Within PBEsol, Ga₃InP₄ (thickness 0.8 µm, doping 1e16 cm⁻³) is found to have a ΔE_f relative to the binaries of 21.0 meV/atom.

InP (thickness 1.3 µm, doping 1.5e16 cm⁻³) was studied in PBEsol, where its ΔE_f relative to the binaries equals 0.0 meV/atom.

a 3C-AlN voltage-blocking layer 20 µm thick with a dopant concentration of 2·10¹⁵ cm⁻³ was studied in PBEsol, where its ΔE_f relative to the binaries equals 22.7 meV/atom.

Within PBEsol, a 1 µm AlP film with a doping density of 1 × 10^15 cm^-3 is found to have a ΔE_f relative to the binaries of 0.0 meV/atom.